GaN (gallium nitride), complex of an arsenic substitutional on nitrogen and an arsenic substitutional on nitrogen (As$_\text{N}$–As$_\text{N}$), charge +1, spin 1/2, about Cs symmetry, nucleus: Ga with 2 N at 1.87 Å and 2 As at 2.29 Å, 2.29 Å from the atom with the most spin; DD-PBE0 on HSE06 geometries (remark: the isotropic part lacks core polarization); isotropic hf interaction constant a of ⁶⁹Ga -44.1 MHz; axial hyperfine coupling constant b of ⁶⁹Ga (with A∥ = a + 2b) 28.1 MHz